First-principles data

The reaction N-H* + Ru(C6H6)(chd) → N-Ru(C6H6)(chd·H)* (Ru(C6H6)(chd) = (benzene)(1,3-cyclohexadiene)ruthenium) on AlN(0001) with a mixed 3:1 NH2:NH3 termination, one group on every top Al atom (surface cell area 1.00 nm²) was studied in ωB97M-V//r2SCAN+rVV10 (remark: r2SCAN+rVV10 missed its lab check on barriers; a lower path may exist; the polar slab has an unscreened field), where its activation energy from the adsorbed state equals 2.68 eV and its transition-state energy relative to the separated reactants equals 1.94 eV.

A Zn atom (bonded to 5 O at 1.99 to 2.37 Å) in low-density a-InGaZnO4 (ρ = 5.53 g/cm³) (quenched sample no. 8, free of defects) was studied in DFT (r2SCAN) (remark: such values missed their lab check; a learned potential made the glass; the sign means little, as η is near 1), where its nuclear quadrupole coupling constant C_Q of ⁶⁷Zn equals -14.7 MHz and its quadrupolar asymmetry equals 0.99.

BaPd (No. 63) (after r2SCAN structural relaxation, unit cell with a < c < b) was studied in PBEsol + Boltzmann transport with a constant mean free path (remark: not checked against measurements), where its three-axis-averaged transverse orbital Δρ/ρ(0) at Bℓ = 100 T nm (ℓ the mean free path) equals 5.8 %, its three-axis-averaged transverse orbital Δρ/ρ(0) at Bℓ = 1000 T nm (ℓ the mean free path) equals 120 %, its orbital Δρ/ρ (B ∥ I, three-axis average, Bℓ = 100 T nm) equals 2.1 % and its orbital Δρ/ρ (B ∥ I, three-axis average, Bℓ = 1000 T nm) equals 25 %.

an extra Sr atom in organosilicate glass (SiCOH), CH2 bridge fraction 25% (averaged over cells with only the lowest-energy site of each counted) was studied in r2SCAN+rVV10 on r2SCAN geometries (remark: not checked against measurements; the glass is a bond-switching model), where its transition level ε(2+/0) measured from the VBM equals 3.30 eV.

Within transition-state theory on optB88-vdW//r2SCAN+rVV10, the reaction AsH3 → AsH2* + H* (with the H going to the surface's N, opening one of the surface's Si-N bonds) on non-crystalline Si3N4 with 4.3 surface NH2 and 4.3 surface NH per square nanometer (1.16 nm² supercell, gas pressure 10 Pa) (remark: r2SCAN+rVV10 missed its lab check on sticking probabilities; its edge-sharing tetrahedra may be unusually reactive; one patch of a glass that a learned potential made; the product can fall back, so it assumes a further step that takes 1 s; the slab has a lower form) is found to have a log₁₀ of the net reaction rate per surface site (s⁻¹) at 150 °C, side reactions ignored of -11.3, a log₁₀ of the net reaction rate per surface site (s⁻¹) at 250 °C, side reactions ignored of -11.4, a log₁₀ of the net reaction rate per surface site (s⁻¹) at 350 °C, side reactions ignored of -11.4 and a log₁₀ of the net reaction rate per surface site (s⁻¹) at 450 °C, side reactions ignored of -11.4.

Within RPBE//rev-vdW-DF2, the reaction AlH2(N(CH3)2)* → AlH2* + N(CH3)2* on Al/Ir-terminated IrAl(110) (remark: this method puts whole depositions too far uphill; a bond is so stretched that an adsorbate may be little more than its pieces) is found to have a ΔE_rxn (species adsorbed separately) of 1.20 eV.

Within hybrid DFT (HSE06), hydrogen interstitial defect in amorphous In-Ga-Zn oxide of metal composition In:Ga:Zn = 1:2:1 (mean over 7 sites with 1 Ga around the site, Fermi level at the conduction band minimum, against ½H2) (remark: a learned potential made the glass; not checked against measurements) is found to have a defect formation energy for q = -1, with only the hydride counted at q = -1 of 0.64 eV.

The reaction [CHO2]* + HfCl4 → Cl* + [CHO2]HfCl3 at a full inhibitor layer of HCOOH (bound by HCOOH + OH* → CHO2* + H2O; 4.1 per nm²), less one molecule per cell, on amorphous SiO2 with 4.1×10¹⁴ OH/cm² (1.45 nm² supercell, gas pressure 10 Pa) was studied in transition-state theory on r2SCAN+rVV10 (remark: not checked against measurements; an unconfirmed saddle; one patch of a glass that a learned potential made; the slab has a lower form; with estimated vibrations), where its base-10 logarithm of the Arrhenius A factor for reaction from the adsorbed precursor state in s⁻¹ at 250 °C equals 13.1 and its log10 of the rate constant from the adsorbed state in s⁻¹ at 250 °C equals 4.9.